Simulation summary

BaAuSe2 (space group #99) | r²SCAN+rVV10 | permittivity at 633 nm (ε1) 1.2 | permittivity at 633 nm (ε2) 6.9
NiPd2Pt (space group #123) | r²SCAN | permittivity at 633 nm (ε1) -18 | permittivity at 633 nm (ε2) 18
ZnAl (space group Cm) | r²SCAN | permittivity at 633 nm (ε1) -20 | permittivity at 633 nm (ε2) 30
Mn2Ni2IrPtAl2 (space group #115) | r²SCAN | permittivity at 633 nm (ε1) -0.53 | permittivity at 633 nm (ε2) 15
Cs3AgPb2Br9 (space group #164) | r²SCAN+rVV10 | permittivity at 633 nm (ε1) 3.0 | permittivity at 633 nm (ε2) 0.59
Sr2AuSn3 (space group #8) | r²SCAN | permittivity at 633 nm (ε1) 2.1 | permittivity at 633 nm (ε2) 20
Ru3Ga2Al (space group #65) | r²SCAN | permittivity at 633 nm (ε1) -1.7 | permittivity at 633 nm (ε2) 3.7
SrAu6Al3 (space group #1) | r²SCAN | permittivity at 633 nm (ε1) -11 | permittivity at 633 nm (ε2) 19